DFT results

Q: What does r2SCAN meta-GGA give for PbZrO3 (P21/c)?
A: The rms displacement along one axis at 0 K (Pb) is 0.035 Å, the rms displacement along one axis at 0 K (Zr) is 0.034 Å and the rms displacement along one axis at 0 K (O) is 0.060 Å.

Q: What does r2SCAN meta-GGA give for ZnH₂Se₂O₈ (P2₁/c)?
A: The rms displacement along one axis at 0 K (Zn) is 0.046 Å, the rms displacement along one axis at 0 K (H) is 0.137 Å, the rms displacement along one axis at 0 K (Se) is 0.040 Å and the rms displacement along one axis at 0 K (O) is 0.067 Å.

Task: estimate the r2SCAN meta-GGA result for EuCuSF (P4/nmm).
Answer: rms displacement along one axis at 0 K (Eu) 0.036 Å, rms displacement along one axis at 0 K (Cu) 0.057 Å, rms displacement along one axis at 0 K (S) 0.052 Å and rms displacement along one axis at 0 K (F) 0.060 Å

Task: estimate the r2SCAN+U result for Ba₃CrZr₂O₉ (barium chromium zirconium oxide) (C2/m).
Answer: rms displacement along one axis at 0 K (Ba) 0.035 Å, rms displacement along one axis at 0 K (Cr) 0.036 Å, rms displacement along one axis at 0 K (Zr) 0.031 Å and rms displacement along one axis at 0 K (O) 0.059 Å